Computed values

RPBE//r2SCAN+rVV10 predicts that the reaction Cl* + H* → HCl(g) (recombinative desorption) at the two atoms of one dimer (Si-Cl and Si-H) on otherwise clean Si(001)-2×1 (2.36 nm² cell) (remark: r2SCAN+rVV10 missed its lab check on barriers; no saddle was found) has an activation energy of 2.31 eV.

r2SCAN+rVV10 gives the reaction AsH3 → AsH2* + H* (with the H going to the surface's O) on OH-terminated amorphous Al2O3 (7.2 OH nm⁻²) (1.11 nm² surface unit cell) (remark: this method missed its lab check on barriers; a lower path may exist; one patch of a glass that a learned potential made; the slab has a lower form) an activation barrier from the adsorbed state of 1.29 eV and a transition-state energy relative to the separated reactants of 0.88 eV.

RPBE//r2SCAN+rVV10 gives the reaction O-WF5* + ZnEt2 → O-WEtF4* + ZnEtF (ligand swap with a co-reactant; following O-H* + WF6 → O-WF5* + HF; the grafted W is bonded to one O of the surface) on SiO2(101) surface (α-cristobalite) bearing 4.9 OH/nm² as single silanols (surface cell area 1.63 nm²) (remark: not checked against measurements; a higher saddle may lie on the way) an activation energy from the adsorbed state of 0.96 eV, a transition-state energy relative to the separated reactants of 1.39 eV, a barrier for the back reaction of the adsorbed products of 0.74 eV and a max(E_j − E_i) over all states i and later states j of the reaction path, including the desorbed state of 1.39 eV.

RPBE//r2SCAN+rVV10 gives the etch step (*Ge)(*GeH)(*Si)SiH + H2O(g) → (*Ge)(*GeH)SiH(OH) + *SiH (H2O breaking the Si-Si back bond) on H/Si0.5Ge0.5(100)-(2×1) at a coverage of one H on each dimer atom (Si site, nearest neighbors before the step: H 1.49 Å, Si 2.36 Å, Ge 2.40 Å, Ge 2.45 Å, bond broken: 2.36 Å, cell area: 1.22 nm²) (remark: r2SCAN+rVV10 missed its lab check on barriers; one random arrangement of the alloy) an activation energy from the adsorbed state of 1.54 eV, a transition-state energy relative to the separated reactants of 1.66 eV, a reverse barrier of 1.42 eV and an effective barrier (largest energy rise from an earlier to a later state along the pathway) of 1.66 eV.

rev-vdW-DF2//r2SCAN+rVV10 predicts that the reaction [C2H3O2]* + Mo(PhEt)2 → [C2H3O2]Mo(PhEt)* + PhEt (Mo(PhEt)2 = bis(ethylbenzene)molybdenum) at a full inhibitor layer of acetic acid (bound by AcOH + NH2* → C2H3O2* + NH3; 4.3 per nm²) on amorphous Si3N4, surface groups: 4.3 NH2/nm² + 4.3 NH/nm² (1.16 nm² surface unit cell) (remark: not checked against measurements; crowded by its periodic images; from a constrained structure, not a true saddle; its edge-sharing tetrahedra may be unusually reactive; one patch of a glass that a learned potential made; the slab has a lower form; the top may be a constrained point on the way into the layer) has an activation barrier from the adsorbed state of 2.35 eV.

r2SCAN+rVV10 predicts that the reaction O-H* + SiMe3Cl → O-SiMe3* + HCl (SiMe3Cl = chlorotrimethylsilane) on OH-terminated amorphous HfO2 (6.7 OH nm⁻²) (1.19 nm² surface unit cell) (remark: this method missed its lab check on barriers; a lower path may exist; one patch of a glass that a learned potential made) has an activation barrier from the adsorbed state of 0.93 eV and a transition-state energy relative to the separated reactants of 0.07 eV.

rev-vdW-DF2//r2SCAN+rVV10 gives the reaction Mo(C6H6)2 → C12H11Mo* + H* (by C-H scission) at a full inhibitor layer of aniline (bound by aniline → C6H6N* + ½ H2; 2.0 per nm²) on bare (110) face of tungsten (1.48 nm² surface unit cell) (remark: not checked against measurements; a spectator ligand has slipped on or left its metal; an unconfirmed saddle; other bonds change too) an activation barrier from the adsorbed state of 1.41 eV.